First-principles data

Task: estimate the harmonic transition-state theory on r²SCAN+rVV10//rev-vdW-DF2 result for the reaction MoO2I2* → MoOI2* + O* on Mo(110) precovered with 10.7 H per nm² (1.12 nm² cell) (remark: the same calculation in rev-vdW-DF2 missed its lab check on clean surfaces' barriers; it may split as it lands; may be too fast, as any rise to the separated fragments isn't counted).
Answer: log10 of the forward rate constant in s⁻¹ at 200 °C 10.6, log10 of the forward rate constant in s⁻¹ at 300 °C 11.0 and log10 of the forward rate constant in s⁻¹ at 400 °C 11.3

Q: What does harmonic transition-state theory on optB88-vdW//rev-vdW-DF2 give for the surface step Rh(CH₂CHCH₂)* + O* → Rh* + CH₂CH(CH₂)O* on a Rh(100) surface (remark: the same calculation in rev-vdW-DF2 missed its lab check on barriers; the saddle is only one stage's, and another may be higher; DFT didn't follow the whole path)?
A: The log10 of the forward rate constant in s⁻¹ at 200 °C, per site at unit coverages is -6.1, the log10 of the forward rate constant in s⁻¹ at 300 °C, per site at unit coverages is -3.1, the log10 of the forward rate constant in s⁻¹ at 400 °C, per site at unit coverages is -1.1 and the log10 of the reverse rate constant in s⁻¹ at 300 °C, per site at unit coverages is 3.3.

Task: estimate the harmonic transition-state theory on r²SCAN+rVV10//rev-vdW-DF2 result for the elementary step Ir(CH₂CHCH₂)₃* → Ir(CH₂CHCH₂)₂* + CH₂CHCH₂* over Ir(111) in the presence of 5.6 preadsorbed NH species per nm² (A = 1.61 nm²) (remark: the same calculation in rev-vdW-DF2 missed its lab check on clean surfaces' barriers; the layer has a lower arrangement that the search missed; the search may have missed a lower arrangement of the layer; no saddle, and the path may rise further; may be too fast, as any rise to the separated fragments isn't counted).
Answer: log10 of the forward rate constant in s⁻¹ at 200 °C 7.3, log10 of the forward rate constant in s⁻¹ at 300 °C 8.1 and log10 of the forward rate constant in s⁻¹ at 400 °C 8.6

Task: estimate the harmonic transition-state theory on optB88-vdW//rev-vdW-DF2 result for the reaction Al(CH3CH(CH2)CH3)I2* → AlI2* + CH3CH(CH2)CH3* on Al/Cu-terminated θ-CuAl2(101) (remark: the same calculation in rev-vdW-DF2 missed its lab check on barriers).
Answer: log10 of the forward rate constant in s⁻¹ at 200 °C 4.9, log10 of the forward rate constant in s⁻¹ at 300 °C 6.2, log10 of the forward rate constant in s⁻¹ at 400 °C 7.1, log10 of the reverse rate constant in s⁻¹ at 300 °C, per site at unit coverages 9.0 and log10 of the reactive uptake coefficient per gas-surface collision at T = 300 °C 0.0

Task: estimate the harmonic transition-state theory on optB88-vdW//rev-vdW-DF2 result for the reaction Ru(EtCp)(dmpd)* + O* → Ru(EtCp)* + CH3C(CH2)CHC(CH3)CH2O* on Ru(10-11) (dmpd: 2,4-dimethylpentadienyl) (remark: the same calculation in rev-vdW-DF2 missed its lab check on barriers; only an estimate, as no saddle converged).
Answer: log10 of the forward rate constant in s⁻¹ at 200 °C, per site at unit coverages 7.5, log10 of the forward rate constant in s⁻¹ at 300 °C, per site at unit coverages 8.5, log10 of the forward rate constant in s⁻¹ at 400 °C, per site at unit coverages 9.2 and log10 of the reverse rate constant in s⁻¹ at 300 °C, per site at unit coverages -10.3

Task: estimate the harmonic transition-state theory on rev-vdW-DF2 result for the reaction MoO2Br2* → MoO2Br* + Br* on Si-terminated tetragonal MoSi2(112) precovered with 7.3 H per nm² (1.24 nm² cell) (remark: this method missed its lab check on clean surfaces' barriers; the surface itself rearranges; the layer rearranges into a higher form than its reference, and a lower one may exist; the saddle has no imaginary mode on a rigid slab; may be too fast, as any rise to the separated fragments isn't counted).
Answer: log10 of the forward rate constant in s⁻¹ at 200 °C 3.4, log10 of the forward rate constant in s⁻¹ at 300 °C 5.0 and log10 of the forward rate constant in s⁻¹ at 400 °C 6.1

Task: estimate the harmonic transition-state theory on RPBE//rev-vdW-DF2 result for the reaction (Cp)* → CHCHCHCHCH* on Pt(111).
Answer: log10 of the forward rate constant in s⁻¹ at 200 °C -2.5, log10 of the forward rate constant in s⁻¹ at 300 °C 0.3, log10 of the forward rate constant in s⁻¹ at 400 °C 2.2 and 300 °C reverse rate constant, log10(k/s⁻¹) 3.9

Q: What does harmonic transition-state theory on RPBE//rev-vdW-DF2 give for the reaction Ni(iPr-dad)2* → Ni(iPr-dad)* + iPr-dad* on Al/Ni-terminated NiAl(110) precovered with 21.9 Ni per nm² (1.64 nm² cell, iPr-dad: 1,4-diisopropyl-1,4-diazabutadiene) (remark: the barrier may be far too high, as the path may not begin at the reactant's lowest pose; may include the slab's own magnetism; the program warned about an electronic state; DFT didn't follow the whole path; may be too fast, as any rise to the separated fragments isn't counted; the reactant is unbound in this method, so this means little)?
A: The log10 of the forward rate constant in s⁻¹ at 200 °C is 8.2, the log10 of the forward rate constant in s⁻¹ at 300 °C is 9.2 and the log10 of the forward rate constant in s⁻¹ at 400 °C is 9.9.